amorphous In-Ga-Zn oxide (In:Ga:Zn = 1:4:1), Ga atom (bonded to 4 O; 3.82 Å from the defect) at interstitial H (charge -1; as a hydroxyl; nearest metals Ga at 2.3 Å, Zn at 2.6 Å, Ga at 2.6 Å, In at 2.8 Å and Zn at 2.9 Å)
functional: LAK on r2SCAN geometries
remark: such values missed their lab check; a learned potential made the glass; metals trap two of the electrons, and in HSE06 such forms are almost never as stable as charge +1; includes a lasting rearrangement of the glass
quadrupole coupling C_Q of ⁷¹Ga: -17.2 MHz

amorphous NbN with one added Pt atom, relaxed from the largest voids, mean over sites
functional: RPBE on r2SCAN geometries
remark: not checked against measurements; a learned potential made the glass; the glass settled further at some sites
solution energy (against bulk Pt): 0.78 eV

wurtzite AlN [P63mc], Mg on Al's site, net spin 1 μB at charge 0 and 0 μB at charge -1
functional: r2SCAN + one-dimensional multiphonon theory with HSE06 coupling
remark: from an extrapolated curve; near or past the s-wave limit, so it only shows fast capture; such values missed their lab check badly, and real capture can be far faster
direct multiphonon capture cross-section at 300 K (hole capture at charge -1): 8.5e-13 cm²

a Ga dangling bond (backed by three N) with added SH near the interface of Al2O3 on Al0.25Ga0.75N(0001), 0.8 Å into the Al0.25Ga0.75N from interface 1, the Ga face, (0001), of Al0.25Ga0.75N against Al2O3
functional: hybrid DFT (HSE06)
remark: one site in one model; the passivant also bonds to other atoms; its depth differs with its charge
net spin moment (charge state +2): 0.00 μB

CH3CH2OH(ads) → CH3CH2O(ads) + H(ads) on Rh(111) at a CH2CHCH2 precoverage of 3.0 nm⁻², 1.01 nm² cell
functional: harmonic transition-state theory on optB88-vdW//rev-vdW-DF2
remark: the same calculation in rev-vdW-DF2 missed its lab check on clean surfaces' barriers; any barrier to entering the layer is left out
log10 of the reaction probability per collision from the gas (300 °C, if the layer doesn't block it): -2.5

c-silicon, Cr interstitial complexed with substitutional Au, charge +1, spin 1, about C3v symmetry, nucleus: Si with 3 Si at 2.33 Å and 1 Au at 2.36 Å, 4.95 Å from the atom with the most spin
functional: PBEsol on HSE06 geometries
remark: may be spin-contaminated; the isotropic part lacks core polarization
isotropic ²⁹Si hyperfine coupling a: 6.57 MHz
axial ²⁹Si hyperfine coupling b (A∥ = a + 2b): 5.27 MHz

H-terminated diamond(111), with one H on each top C atom, ordered monolayer of the alkene C6H12 (C-H* + R-CH=CH2 → C-CH2CH2R*, R = butyl), 3.65 molecules per nm², 1 per cell
functional: r2SCAN+rVV10 on rev-vdW-DF2 geometries
remark: not checked against measurements
reaction energy per molecule (from the uncoated surface and the gas, negative if favourable): -0.66 eV

monoclinic ZrO2 [P21/c], Ge on Zr's site next to interstitial O, charge +1, spin 1/2, about C1 symmetry, nucleus: Zr with 8 O at 2.07 to 2.83 Å, 2.21 Å from the atom with the most spin
functional: PBEsol on HSE06 geometries
quadrupole coupling eQVzz/h of ⁹¹Zr: 26.7 MHz
net spin on the atom (in its Voronoi cell): 0.000 electrons

cubic gallium(III) arsenide, substitutional O impurity at the As site complexed with a Ga antisite on the As site, charge -1, Cs symmetry
functional: HSE06 at r2SCAN's lattice
mean distance from O to 3 Ga neighbours (for the defect's O, 64-site cell, one k-point): 2.022 Å

gallium on the hafnium site near the interface of a-HfO2 on a-InGaZn4O7, 1.0 Å into the amorphous HfO2 from interface 1, at a site bonded to 7 O
functional: DFT (r2SCAN)
remark: one site in one model; one charge is only metastable; the glass itself may hold the carrier; the same calculation in HSE06 missed its lab check
transition level above valence band of amorphous InGaZn4O7 (0/-1): -0.04 eV

reaction Cu(P(CH3)3)(acac)* → Cu(acac)* + P(CH3)3* on Al-terminated θ-CuAl2(001) precovered with 5.5 CH3 per nm², 1.83 nm² cell, acac: acetylacetonate
functional: optB88-vdW//rev-vdW-DF2
remark: the same calculation in rev-vdW-DF2 missed its lab check on clean surfaces' barriers; the saddle has no imaginary mode on a rigid slab; the surface itself rearranges; the layer rearranges into a higher form than its reference, and a lower one may exist; further bonds break past the saddle
energy of the transition state relative to the gas-phase reactant: -1.61 eV

an extra Rh atom in amorphous As2Se3, charge -1, Fermi level at mid-gap, mean over cells' lowest sites
functional: DD-PBE0 on r2SCAN geometries
remark: not checked against measurements; a learned potential made the glass; the guest binds to a flaw of the glass in some cells
solution energy (against a free Rh atom): -5.78 eV

protolysis of Rh(C4H6)Cp with HI in the gas phase, yielding Rh(CH2CHCHCH2)I + CpH
functional: ωB97M-V//ωB97X-D3(BJ)
remark: this method missed its lab check on transition metals' reaction enthalpies
reaction enthalpy at 298 K: 69.4 kJ/mol
Gibbs energy of reaction at 100 °C and 1 bar: 54.2 kJ/mol
Gibbs energy of reaction at 200 °C and 1 bar: 50.7 kJ/mol
Gibbs energy of reaction at 300 °C and 1 bar: 47.4 kJ/mol
Gibbs energy of reaction at 400 °C and 1 bar: 44.4 kJ/mol

a-MgSiO3, one Ne atom, at one cell's bottleneck, in a ring of 3 Mg, 3 Si and 6 O atoms, centred 1.63 Å from the nearest atom of the undisturbed glass, closest contact Ne to O 2.33 Å
functional: PBE0-D3(BJ) on r2SCAN+rVV10 geometries
remark: not checked against measurements; a learned potential made the glass; bonds of the glass change
barrier to permeation (highest point of the easiest path through the glass, relative to the free gas): 1.72 eV
barrier to diffusion (highest point of the easiest path through the glass, relative to the lowest site): 1.50 eV

α-quartz SiO2 [P3221], S on O's site next to interstitial O, charge -1, spin 1/2, about C1 symmetry, nucleus: O with 2 Si at 1.61 to 1.62 Å, 2.8 Å from the atom with the most spin
functional: hybrid DFT (HSE06)
remark: this charge is never the stable one
principal ¹⁷O hyperfine value (smallest in size): -3.29 MHz
principal ¹⁷O hyperfine value (middle in size): -3.38 MHz
principal ¹⁷O hyperfine value (largest in size): -10.9 MHz
core-polarization part of the isotropic ¹⁷O hyperfine coupling: 1.71 MHz

4-atom iron cluster on an unsupported MoS2 monolayer with one out of 16 upper-layer S atoms missing, lowest flat-lying form
functional: r2SCAN+rVV10
remark: the flat form isn't level
shortest Fe-Fe distance within the cluster: 2.28 Å
shortest distance to a surface S atom: 2.22 Å
net Bader charge on the cluster: 1.51 e
net Hirshfeld spin moment on the cluster: 11.8 μB
adhesion energy against the free cluster frozen in this shape (positive if bound): 6.48 eV

amorphous In-Ga-Zn oxide (In:Ga:Zn = 2:3:1), In atom (neighbours O at 2.09, 2.13, 2.16 and 2.45 Å; H at 1.74 Å; nearest metal Zn at 3.29 Å; 1.74 Å from the defect) at interstitial H (charge -1; as H on metal; nearest metals In at 1.7 Å, Zn at 2.7 Å, Zn at 2.9 Å, Ga at 3.3 Å and Ga at 3.8 Å)
functional: HSE06 on r2SCAN geometries
remark: such values missed their lab check, which had only other elements; a learned potential made the glass; usually not the lowest form at this charge; includes a lasting rearrangement of the glass
quadrupole coupling C_Q of ¹¹⁵In: -408 MHz
field-gradient asymmetry η: 0.18

the reaction SiH3SiHSiH2* → SiH3SiH* + SiH2* on Co/Si-terminated CoSi2(110)
functional: optB88-vdW//rev-vdW-DF2
remark: not checked against measurements
reaction energy (each species adsorbed separately): -0.50 eV

gas-phase ion-pair formation e⁻ + ScH(OiPr)2 → ScH(OiPr)⁺ + OiPr⁻ + e⁻
functional: r2SCAN-D4//ωB97X-D3(BJ)
remark: not checked against measurements
thermochemical threshold energy at 0 K: 9.15 eV

Re diffusion along the Σ7 (21-30)[0001] symmetric tilt grain boundary in hcp Ru
functional: RPBE
remark: the same calculation in r2SCAN missed its lab check; may depend on the cell's width
activation energy in the easiest direction minus the bulk's: -2.67 eV
activation energy in the easiest direction minus the bulk's, plus the segregation energy: -2.79 eV

fragmentation Ta(CH3)3(NH)Cl2(a) → Ta(CH3)3Cl2(a) + NH(a) on (10-11)-oriented ε-TaN with nitrogen termination
functional: optB88-vdW//rev-vdW-DF2
remark: the same calculation in rev-vdW-DF2 missed its lab check; no saddle, and the path may rise further
energy of the proposed path's top above the adsorbed reactant: 1.89 eV

amorphous In-Ga oxide (In:Ga = 2:1), O atom (bonded to 3 In and 1 Ga; 2.87 Å from the defect) at an O vacancy holding two H (charge 0; as two H on metals; the missing O was bonded to 2 In and 2 Ga; nearest metals In at 1.9 Å, Ga at 2.1 Å, In at 2.1 Å, Ga at 2.9 Å and Ga at 3.4 Å)
functional: LAK on r2SCAN geometries
remark: such values missed their lab check; a learned potential made the glass; includes a lasting rearrangement of the glass
quadrupole coupling C_Q of ¹⁷O: -1.97 MHz

Al(N(CH3)2)2(CH3) adsorbed on Al-terminated Al3Ta(110)
functional: detailed balance with unit sticking on optB88-vdW//rev-vdW-DF2
remark: the same calculation in rev-vdW-DF2 missed its lab check on binding energies
log10 of the desorption rate constant in s⁻¹ (400 °C): -0.8

bare monoclinic HfO2(-111), band of the symmetric C-H stretch of CH3 bonded to N (the lower in wavenumber of 2 such; 2 modes per cell) at the reacting site after the step SiMe2(NMe2)2 → SiMe2(NMe2)* + NMe2*, 1.3 nm² cell
functional: rev-vdW-DF2
remark: the product may have lower forms
mean length of the stretching bonds: 1.113 Å